Simulation summary

According to r²SCAN, the (0001) KZnP surface (P63/mmc, No. 194) (remark: may be polar) has a surface energy σ of 0.93 J m⁻². According to r²SCAN, the (21-31) IrO3 surface (R-3c, No. 167) has a surface energy σ of 0.90 J m⁻². According to PBEsol, the (110) PbPd2O4 surface (I41/a, No. 88) has a surface energy σ of 1.16 J m⁻². According to r²SCAN, the (10-10) NiAs-type IrSb surface has a surface energy σ of 0.97 J m⁻². According to r²SCAN, the (211) ZnCo2O4 surface (Fd-3m, No. 227) (nonmagnetic calculation) (remark: may be polar) has a surface energy σ of 2.33 J m⁻². According to r²SCAN, the (111) half-Heusler TaCoSn surface (nonmagnetic calculation) (remark: may be polar) has a surface energy σ of 2.31 J m⁻². According to r2SCAN+rVV10, the (110) chalcopyrite AgInS2 surface (I-42d, No. 122) has a surface energy σ of 0.56 J m⁻². At the r2SCAN+rVV10 level, the (121) BeZnSn2As4 surface (I-4, No. 82) shows a surface energy σ of 0.92 J m⁻². According to r2SCAN+rVV10, the (11-2) MnIr2 surface (Cm, No. 8) has a surface energy σ of 2.87 J m⁻². According to PBEsol, the (116) ScZr2In surface (I4/mmm, No. 139) has a surface energy σ of 1.72 J m⁻². According to r2SCAN+rVV10, the (001) In2GeTe surface (I-42d, No. 122) has a surface energy σ of 0.70 J m⁻². At the r2SCAN+rVV10 level, the (10-13) Sc3Sb2S surface (P-3m1, No. 164) shows a surface energy σ of 0.85 J m⁻². According to LDA, the (221) Ti6IrGa surface (Pm-3, No. 200) has a surface energy σ of 2.38 J m⁻². According to r²SCAN, the (0001) YZnAlGe2 surface (P3m1, No. 156) has a surface energy σ of 0.90 J m⁻². At the r²SCAN level, the (10-12) surface of LaPd2In (P63/mmc) shows a surface energy σ of 1.04 J m⁻². At the r²SCAN level, the (110) pyrochlore Tl2Pt2O7 surface shows a surface energy σ of 1.82 J m⁻². At the r2SCAN+rVV10 level, the (10-1) Sb5Se5S2 surface (C2/m, No. 12) shows a surface energy σ of 0.22 J m⁻². According to r²SCAN, the (041) surface of Er2NiSn6 (Cmmm) (no spin) has a surface energy σ of 0.88 J m⁻². According to r2SCAN+rVV10, the (10-1) surface of Bi3TiNbO9 (P21) has a surface energy σ of 1.03 J m⁻². According to r²SCAN, the (0001) CoTiO3 surface (R-3, No. 148) has a surface energy σ of 0.95 J m⁻². At the r²SCAN level, the (02-21) Sr6CdHf(BO3)6 surface (R-3, No. 148) shows a surface energy σ of 0.98 J m⁻². According to r2SCAN+U, the (210) K2NaMoF6 surface (Fm-3m, No. 225) has a surface energy σ of 0.53 J m⁻². According to r²SCAN, the (010) surface of Ca2LaRh (Pnma) has a surface energy σ of 0.60 J m⁻². At the r²SCAN level, the (0001) Hf2Al4C5 surface (R-3m, No. 166) shows a surface energy σ of 1.17 J m⁻². At the r²SCAN level, the (01-11) Cu2Zn surface (P-3m1, No. 164) shows a surface energy σ of 1.24 J m⁻². At the r²SCAN level, the (111) VMoB2 surface (Amm2, No. 38) shows a surface energy σ of 3.06 J m⁻². At the r2SCAN+rVV10 level, the (102) chalcopyrite CuInTe2 surface shows a surface energy σ of 0.51 J m⁻². At the LDA level, the (131) surface of Cr2B3 (Cmcm) (no spin) shows a surface energy σ of 2.46 J m⁻². At the r²SCAN level, the (310) V3Te surface (Pm-3n, No. 223) shows a surface energy σ of 1.93 J m⁻². At the r2SCAN+rVV10 level, the (10-14) Bi10Te3 surface (R-3m, No. 166) shows a surface energy σ of 0.49 J m⁻². At the r²SCAN level, the (210) surface of CdZn3S4 (P-43m) shows a surface energy σ of 0.66 J m⁻². At the r2SCAN+U level, the (110) NiMnP2O7 surface (C2, No. 5) shows a surface energy σ of 0.61 J m⁻².